DFT results

compound; system; functional; remark; average phonon-defect scattering rate at 2 THz [ns⁻¹]; average phonon-defect scattering rate at 3 THz [ns⁻¹]; average phonon-defect scattering rate at 4 THz [ns⁻¹]; average phonon-defect scattering rate at 6 THz [ns⁻¹]; average phonon-defect scattering rate at 8 THz [ns⁻¹]; average phonon-defect scattering rate at 12 THz [ns⁻¹]
3C-CSi; Na in an interstitial position, charge +1, no free-carrier scattering, 1e20 defects/cm³; HSE06 (partly with r2SCAN force constants) + T-matrix and Boltzmann transport; "the same calculation in r2SCAN missed its lab check on dopants that give free carriers; the defect's scattering is probably a little low"; 0.15; 0.90; 3.5; 30; 110; 210